First-principles data

When AlFe$_{3}$Ge$_{2}$ (space group No. 191) (spins ferromagnetic) is calculated with RPA@PBEsol (remark: doubtful: it includes the strain energy of another functional's geometry), the formation energy per atom is -0.13 eV atom⁻¹.

We ran GGA-PBEsol on AuCr$_{2}$Ni (space group No. 123) (-1.2% uniaxial strain along [110]) and found that its average strain perpendicular to the loading direction is 0.246 %.

When Ba$_{3}$HfP$_{6}$Zr$_{2}$ (space group No. 12) is calculated with r²SCAN, the unit-cell edge length a is 6.897 Å, the length of lattice vector b is 11.95 Å, the unit-cell edge length c is 7.595 Å, the theoretical density is 5.338 g/cm3, the average nearest-neighbor distance is 2.814 Å and the angle between the a and c axes of the conventional cell is 107.6 deg.

When BiNa$_{3}$Se$_{4}$ (space group No. 12) (on the lattice of Ag3BiSe4) is calculated with HSE, the DOS near E$_{F}$ (about ±0.2 eV) is 0.330 states/eV per atom.

We ran PET-OMat-S (machine-learned potential) on Ag$_{3}$GdIn$_{3}$Y$_{2}$ (space group No. 38) and found that its average volume per atom is 23.8 A^3/atom.

We ran GGA-PBEsol on chalcopyrite AgGaSe2 (space group I-42d) (+2.25% shear strain between [110] and [001]) and found that its calculated E$_{g}$^dir is 0.229 eV. In the lab, unstrained AgGaSe2 (chalcopyrite, I-42d) shows a band gap of 1.8 eV (298 K).

When Ge$_{2}$NiPtTi$_{2}$ (space group No. 160) is calculated with r²SCAN, the B$_{0}$ is 162 GPa.

We ran GGA-PBEsol on AgK$_{5}$O$_{2}$Se (space group No. 123) (+2% uniaxial strain along [001]) and found that its average volume per atom is 28.0 A^3/atom.

We ran GGA-PBEsol on CuTi$_{3}$ (space group No. 221) (+1% biaxial strain in the (110) plane, other dimensions held) (remark: doubtful) and found that its average in-plane normal stress (+ tensile, − compressive) is 2.571 GPa.

When Al$_{5}$Cu$_{4}$In$_{3}$Ru$_{2}$ (space group No. 5) is calculated with GGA-PBEsol, the theoretical density is 6.957 g/cm3, the average nearest-neighbor distance is 2.547 Å, the unit-cell edge length a is 6.008 Å, the length of lattice vector b is 12.42 Å, the unit-cell edge length c is 5.986 Å and the angle between the a and c axes of the conventional cell is 90.80 deg.

When manganous carbonate (space group No. 13) (spins 120° spiral) is calculated with HSE, the calculated energy band gap is 4.84 eV.

When MgSn3O4 (space group P4mm) (at 0.5 GPa) is calculated with HSE, the calculated energy band gap is 1.41 eV.